First-principles data

We ran detailed balance with unit sticking on optB88-vdW//rev-vdW-DF2 on adsorbed SiCl3N(C(CH3)(NCH(CH3)2))(CH(CH3)2) on the silicon-terminated (111) surface of CoSi2 (remark: the same calculation in rev-vdW-DF2 missed its lab check on binding energies; a lower, chelated state may have been missed) and found that its common logarithm of the desorption rate coefficient k_des in s⁻¹ at 200 °C is 12.0, its common logarithm of the desorption rate coefficient k_des in s⁻¹ at 300 °C is 13.0 and its common logarithm of the desorption rate coefficient k_des in s⁻¹ at 400 °C is 13.7. We ran detailed balance with unit sticking on optB88-vdW//rev-vdW-DF2 on Rh(EtCp)(chd) adsorbed on Rh(111) (chd: 1,3-cyclohexadiene) (remark: the same calculation in rev-vdW-DF2 missed its lab check on binding energies) and found that its common logarithm of the desorption rate coefficient k_des in s⁻¹ at 200 °C is 1.6, its common logarithm of the desorption rate coefficient k_des in s⁻¹ at 300 °C is 4.4 and its common logarithm of the desorption rate coefficient k_des in s⁻¹ at 400 °C is 6.3. We ran detailed balance with unit sticking on RPBE//rev-vdW-DF2 on adsorbed AlH(CH3)2 on Al-terminated θ-CuAl2(001) (remark: the same calculation in rev-vdW-DF2 missed its lab check on binding energies) and found that its common logarithm of the desorption rate coefficient k_des in s⁻¹ at 200 °C is 7.5, its common logarithm of the desorption rate coefficient k_des in s⁻¹ at 300 °C is 9.1 and its common logarithm of the desorption rate coefficient k_des in s⁻¹ at 400 °C is 10.2. We ran detailed balance with unit sticking on rev-vdW-DF2 on the Al(CH3CH(CH3)O)I2 adspecies on (110)-oriented, aluminum-terminated gamma TiAl (remark: this method missed its lab check on binding energies; some starts fell apart, so it may be short-lived) and found that its common logarithm of the desorption rate coefficient k_des in s⁻¹ at 200 °C is -10.5, its common logarithm of the desorption rate coefficient k_des in s⁻¹ at 300 °C is -5.4 and its common logarithm of the desorption rate coefficient k_des in s⁻¹ at 400 °C is -1.9. When N2 adsorbed on Si-terminated t-WSi2(112) is calculated with detailed balance with unit sticking on optB88-vdW//rev-vdW-DF2 (remark: the same calculation in rev-vdW-DF2 missed its lab check on binding energies), the common logarithm of the desorption rate coefficient k_des in s⁻¹ at 200 °C is 11.7, the common logarithm of the desorption rate coefficient k_des in s⁻¹ at 300 °C is 11.9 and the common logarithm of the desorption rate coefficient k_des in s⁻¹ at 400 °C is 11.9. When the SiH(CH3)3 adsorbate on Ni(111) is calculated with detailed balance with unit sticking on r2SCAN+rVV10//rev-vdW-DF2 (remark: the same calculation in rev-vdW-DF2 missed its lab check on binding energies), the common logarithm of the desorption rate coefficient k_des in s⁻¹ at 200 °C is 10.3, the common logarithm of the desorption rate coefficient k_des in s⁻¹ at 300 °C is 11.0 and the common logarithm of the desorption rate coefficient k_des in s⁻¹ at 400 °C is 11.6. When the AlBr adsorbate on W(110) is calculated with detailed balance with unit sticking on rev-vdW-DF2 (remark: this method missed its lab check on binding energies), the common logarithm of the desorption rate coefficient k_des in s⁻¹ at 200 °C is -13.7, the common logarithm of the desorption rate coefficient k_des in s⁻¹ at 300 °C is -8.5 and the common logarithm of the desorption rate coefficient k_des in s⁻¹ at 400 °C is -5.0. When SiH3F(ads) on Ti5Si3(0001) with Si/Ti termination is calculated with detailed balance with unit sticking on r2SCAN+rVV10//rev-vdW-DF2 (remark: the same calculation in rev-vdW-DF2 missed its lab check on binding energies; run without spin, with rev-vdW-DF2's change with spin added; the program warned about an electronic state), the common logarithm of the desorption rate coefficient k_des in s⁻¹ at 200 °C is -11.6, the common logarithm of the desorption rate coefficient k_des in s⁻¹ at 300 °C is -6.6 and the common logarithm of the desorption rate coefficient k_des in s⁻¹ at 400 °C is -3.2. When adsorbed N2 on Si–Ti-terminated C54-TiSi2(131) (lattice constants ordered a < b < c) is calculated with detailed balance with unit sticking on r2SCAN+rVV10//rev-vdW-DF2 (remark: the same calculation in rev-vdW-DF2 missed its lab check on binding energies), the common logarithm of the desorption rate coefficient k_des in s⁻¹ at 200 °C is 8.3, the common logarithm of the desorption rate coefficient k_des in s⁻¹ at 300 °C is 9.7 and the common logarithm of the desorption rate coefficient k_des in s⁻¹ at 400 °C is 10.6. We ran detailed balance with unit sticking on optB88-vdW//rev-vdW-DF2 on the CO adsorbate on Ru(0001) (remark: the same calculation in rev-vdW-DF2 missed its lab check on binding energies) and found that its common logarithm of the desorption rate coefficient k_des in s⁻¹ at 200 °C is -4.8, its common logarithm of the desorption rate coefficient k_des in s⁻¹ at 300 °C is -1.3 and its common logarithm of the desorption rate coefficient k_des in s⁻¹ at 400 °C is 1.1. When the CH3NH2 adsorbate on Co(0001) is calculated with detailed balance with unit sticking on optB88-vdW//rev-vdW-DF2 (remark: the same calculation in rev-vdW-DF2 missed its lab check on binding energies), the common logarithm of the desorption rate coefficient k_des in s⁻¹ at 200 °C is 5.9, the common logarithm of the desorption rate coefficient k_des in s⁻¹ at 300 °C is 7.7 and the common logarithm of the desorption rate coefficient k_des in s⁻¹ at 400 °C is 8.9. We ran detailed balance with unit sticking on rev-vdW-DF2 on Al(acac)(CH3)2 adspecies on the (110) surface of Al/Ir-terminated IrAl (acac: acetylacetonate) (remark: this method missed its lab check on binding energies; a bond is so stretched that an adsorbate may be little more than its pieces) and found that its common logarithm of the desorption rate coefficient k_des in s⁻¹ at 200 °C is 2.5, its common logarithm of the desorption rate coefficient k_des in s⁻¹ at 300 °C is 5.9 and its common logarithm of the desorption rate coefficient k_des in s⁻¹ at 400 °C is 8.3. We ran detailed balance with unit sticking on r2SCAN+rVV10//rev-vdW-DF2 on SiHI3 adsorbate on TaSi2(10-12), Si-terminated (remark: the same calculation in rev-vdW-DF2 missed its lab check on binding energies) and found that its common logarithm of the desorption rate coefficient k_des in s⁻¹ at 200 °C is 10.8, its common logarithm of the desorption rate coefficient k_des in s⁻¹ at 300 °C is 11.9 and its common logarithm of the desorption rate coefficient k_des in s⁻¹ at 400 °C is 12.6. When surface-bound SiH3Cl on (10-11)-oriented hexagonal MoSi2 with silicon termination is calculated with detailed balance with unit sticking on r2SCAN+rVV10//rev-vdW-DF2 (remark: the same calculation in rev-vdW-DF2 missed its lab check on binding energies), the common logarithm of the desorption rate coefficient k_des in s⁻¹ at 200 °C is 11.8, the common logarithm of the desorption rate coefficient k_des in s⁻¹ at 300 °C is 12.3 and the common logarithm of the desorption rate coefficient k_des in s⁻¹ at 400 °C is 12.5. When the Al(CH3)Cl2 adsorbate on Mo(321) is calculated with detailed balance with unit sticking on r2SCAN+rVV10//rev-vdW-DF2 (remark: the same calculation in rev-vdW-DF2 missed its lab check on binding energies; some starts fell apart, so it may be short-lived), the common logarithm of the desorption rate coefficient k_des in s⁻¹ at 200 °C is -18.8, the common logarithm of the desorption rate coefficient k_des in s⁻¹ at 300 °C is -12.5 and the common logarithm of the desorption rate coefficient k_des in s⁻¹ at 400 °C is -8.0. When iPr-dad adsorbed on Al/Co-terminated CoAl(110) (iPr-dad: 1,4-diisopropyl-1,4-diazabutadiene) is calculated with detailed balance with unit sticking on RPBE//rev-vdW-DF2 (remark: the same calculation in rev-vdW-DF2 missed its lab check on binding energies), the common logarithm of the desorption rate coefficient k_des in s⁻¹ at 200 °C is 10.6, the common logarithm of the desorption rate coefficient k_des in s⁻¹ at 300 °C is 12.2 and the common logarithm of the desorption rate coefficient k_des in s⁻¹ at 400 °C is 13.3. When the N2O adsorbate on Cu(111) is calculated with detailed balance with unit sticking on optB88-vdW//rev-vdW-DF2 (remark: the same calculation in rev-vdW-DF2 missed its lab check on binding energies), the common logarithm of the desorption rate coefficient k_des in s⁻¹ at 200 °C is 12.3, the common logarithm of the desorption rate coefficient k_des in s⁻¹ at 300 °C is 12.5 and the common logarithm of the desorption rate coefficient k_des in s⁻¹ at 400 °C is 12.6. We ran detailed balance with unit sticking on r2SCAN+rVV10//rev-vdW-DF2 on the IrF6 adsorbate on Ir(211) (remark: the same calculation in rev-vdW-DF2 missed its lab check on binding energies; some starts fell apart, so it may be short-lived) and found that its common logarithm of the desorption rate coefficient k_des in s⁻¹ at 200 °C is -20.0, its common logarithm of the desorption rate coefficient k_des in s⁻¹ at 300 °C is -13.7 and its common logarithm of the desorption rate coefficient k_des in s⁻¹ at 400 °C is -9.3. We ran detailed balance with unit sticking on optB88-vdW//rev-vdW-DF2 on AlH2(CH3O) adsorbate on Al3Ta(110), Al-terminated (remark: the same calculation in rev-vdW-DF2 missed its lab check on binding energies) and found that its common logarithm of the desorption rate coefficient k_des in s⁻¹ at 200 °C is -7.8, its common logarithm of the desorption rate coefficient k_des in s⁻¹ at 300 °C is -3.4 and its common logarithm of the desorption rate coefficient k_des in s⁻¹ at 400 °C is -0.3. When Al(CH3CH(CH2)CH3)2(N(CH3)2) adsorbed on Al-terminated Al3Ti(110) is calculated with detailed balance with unit sticking on rev-vdW-DF2 (remark: this method missed its lab check on binding energies), the common logarithm of the desorption rate coefficient k_des in s⁻¹ at 200 °C is 0.2, the common logarithm of the desorption rate coefficient k_des in s⁻¹ at 300 °C is 3.5 and the common logarithm of the desorption rate coefficient k_des in s⁻¹ at 400 °C is 5.8. We ran detailed balance with unit sticking on rev-vdW-DF2 on MoF4 adsorbed on the Mo/N-terminated (001) surface of β-Mo2N (remark: this method missed its lab check on binding energies) and found that its common logarithm of the desorption rate coefficient k_des in s⁻¹ at 200 °C is -36.0, its common logarithm of the desorption rate coefficient k_des in s⁻¹ at 300 °C is -26.3 and its common logarithm of the desorption rate coefficient k_des in s⁻¹ at 400 °C is -19.4. When AlCl2F adsorbed on Al/Rh-terminated RhAl(110) is calculated with detailed balance with unit sticking on optB88-vdW//rev-vdW-DF2 (remark: the same calculation in rev-vdW-DF2 missed its lab check on binding energies; some starts fell apart, so it may be short-lived), the common logarithm of the desorption rate coefficient k_des in s⁻¹ at 200 °C is -4.2, the common logarithm of the desorption rate coefficient k_des in s⁻¹ at 300 °C is -0.5 and the common logarithm of the desorption rate coefficient k_des in s⁻¹ at 400 °C is 2.0. When cyclo[C(CH2)CHCHCHCH] adsorbed on Si-terminated PtSi(011) (axes b < a < c) is calculated with detailed balance with unit sticking on RPBE//rev-vdW-DF2 (remark: the same calculation in rev-vdW-DF2 missed its lab check on binding energies), the common logarithm of the desorption rate coefficient k_des in s⁻¹ at 200 °C is 1.7, the common logarithm of the desorption rate coefficient k_des in s⁻¹ at 300 °C is 4.6 and the common logarithm of the desorption rate coefficient k_des in s⁻¹ at 400 °C is 6.6. When SiCl3OC(CH3)(CHC(CH3)(O)) on the Co/Si-terminated CoSi(100) surface is calculated with detailed balance with unit sticking on optB88-vdW//rev-vdW-DF2 (remark: the same calculation in rev-vdW-DF2 missed its lab check on binding energies; a lower, chelated state may have been missed), the common logarithm of the desorption rate coefficient k_des in s⁻¹ at 200 °C is -4.0, the common logarithm of the desorption rate coefficient k_des in s⁻¹ at 300 °C is 0.1 and the common logarithm of the desorption rate coefficient k_des in s⁻¹ at 400 °C is 3.0. When SiI3OC(CH3)(CHC(CH3)(O)) adsorbed on Si-terminated MnP-type RhSi(011) (axes b < a < c) is calculated with detailed balance with unit sticking on r2SCAN+rVV10//rev-vdW-DF2 (remark: the same calculation in rev-vdW-DF2 missed its lab check on binding energies; a lower, chelated state may have been missed), the common logarithm of the desorption rate coefficient k_des in s⁻¹ at 200 °C is -9.2, the common logarithm of the desorption rate coefficient k_des in s⁻¹ at 300 °C is -4.2 and the common logarithm of the desorption rate coefficient k_des in s⁻¹ at 400 °C is -0.6. We ran detailed balance with unit sticking on r2SCAN+rVV10//rev-vdW-DF2 on (CH3)3CNH2 adsorbate on Mo3Si(110), Si-terminated (remark: the same calculation in rev-vdW-DF2 missed its lab check on binding energies) and found that its common logarithm of the desorption rate coefficient k_des in s⁻¹ at 200 °C is 4.6, its common logarithm of the desorption rate coefficient k_des in s⁻¹ at 300 °C is 6.8 and its common logarithm of the desorption rate coefficient k_des in s⁻¹ at 400 °C is 8.4. When cyclo-C(CH3)CH2CH2CH2CH adsorbed on the Al/Sc-terminated Al3Sc(111) surface is calculated with detailed balance with unit sticking on rev-vdW-DF2 (remark: this method missed its lab check on binding energies), the common logarithm of the desorption rate coefficient k_des in s⁻¹ at 200 °C is 10.2, the common logarithm of the desorption rate coefficient k_des in s⁻¹ at 300 °C is 11.3 and the common logarithm of the desorption rate coefficient k_des in s⁻¹ at 400 °C is 12.0. We ran detailed balance with unit sticking on rev-vdW-DF2 on SiO adsorbate on Mo5Si3(110), Si-terminated (remark: this method missed its lab check on binding energies) and found that its common logarithm of the desorption rate coefficient k_des in s⁻¹ at 200 °C is -7.3, its common logarithm of the desorption rate coefficient k_des in s⁻¹ at 300 °C is -3.2 and its common logarithm of the desorption rate coefficient k_des in s⁻¹ at 400 °C is -0.3. We ran detailed balance with unit sticking on r2SCAN+rVV10//rev-vdW-DF2 on SiCl2F2 adsorbed on Ni/Si-terminated NiSi(111) (remark: the same calculation in rev-vdW-DF2 missed its lab check on binding energies) and found that its common logarithm of the desorption rate coefficient k_des in s⁻¹ at 200 °C is 12.7, its common logarithm of the desorption rate coefficient k_des in s⁻¹ at 300 °C is 13.2 and its common logarithm of the desorption rate coefficient k_des in s⁻¹ at 400 °C is 13.5. When SiF2I2 adsorbate on NiSi2(111), Si-terminated is calculated with detailed balance with unit sticking on rev-vdW-DF2 (remark: this method missed its lab check on binding energies), the common logarithm of the desorption rate coefficient k_des in s⁻¹ at 200 °C is 12.5, the common logarithm of the desorption rate coefficient k_des in s⁻¹ at 300 °C is 13.2 and the common logarithm of the desorption rate coefficient k_des in s⁻¹ at 400 °C is 13.7. When HCHO adsorbed on Ru/Si-terminated CsCl-type RuSi(110) is calculated with detailed balance with unit sticking on r2SCAN+rVV10//rev-vdW-DF2 (remark: the same calculation in rev-vdW-DF2 missed its lab check on binding energies), the common logarithm of the desorption rate coefficient k_des in s⁻¹ at 200 °C is 7.0, the common logarithm of the desorption rate coefficient k_des in s⁻¹ at 300 °C is 8.7 and the common logarithm of the desorption rate coefficient k_des in s⁻¹ at 400 °C is 9.9.